Calculated properties

| crystal | space group | functional | remark | E<sub>form</sub> [eV per atom] |
|---|---|---|---|---|
| HfRhNiSn | F-43m | LDA | doubtful: it includes the strain energy of another functional's geometry | -0.64 |
| BaAl<sub>2</sub>S<sub>2</sub>Se<sub>2</sub> | Cccm, no. 66 | PET-OMAD-S+D3(BJ) (machine-learned potential) | - | -1.41 |
| Hg4Zn6SeSTe8 | Cm | mBEEF | doubtful: it includes the strain energy of another functional's geometry | -0.40 |
| intermetallic CaRh<sub>2</sub>Al<sub>2</sub> | P4/mbm, no. 127 | HSE06 | doubtful: it includes the strain energy of another functional's geometry | -0.95 |